Calculated properties

1. antiferroelectric ZrPbO$_{3}$, K atom occupying a Zr lattice site: DFT (r2SCAN) (remark: this charge state isn't settled) d$_{min}$(K–O), q = +3 2.52 Å, off-center displacement of K (charge state +3) 0.38 Å, d$_{min}$(K–O), q = +1 2.41 Å, off-center displacement of K (charge state +1) 0.34 Å, d$_{min}$(K–O), q = -3 2.39 Å, off-center displacement of K (charge state -3) 0.31 Å